Calculated properties

crystal; symmetry; system; functional; gallium displacement from the lattice site in the +1 charge state [Å]
rhombohedral BaTiO3; R3m; Ga on Ti's site; HSE06; 0.37